formula & case & functional & remark & stable charge with the Fermi level at the VBM of Ge [e] & stable charge with the Fermi level at the CBM of Ge [e] \\
\hline
B_Ge at a Ge dangling-bond site backed by three Ge atoms near the Ge(001)/GeO2 interface & 0.8 angstroms inside the germanium from interface 1 & r2SCAN & one site in one model; shallow levels aren't counted & 0.00 & -1 \\